Q: What does r2SCAN+rVV10 with HSE06 band edges give for a vacant S site in CdS (space group No. 186) (site 2a at 0 0 0.19, in the growth that favours it most)?
A: The formation energy ΔEf with the Fermi level at the center of the bandgap is 1.30 eV.